DFT results

Fe/Cu(110) (single adatom) by r²SCAN+rVV10 (remark: this method missed its lab check on metal adatoms; the adatom is metastable, as it's lower once it enters or rearranges the surface) => adsorption energy from the free atom (negative if bound) -3.678 eV
a single Zn adatom on Mo(100) by RPBE (remark: the same calculation in r2SCAN+rVV10 missed its lab check on metal adatoms) => adsorption energy from the free atom (negative if bound) -1.515 eV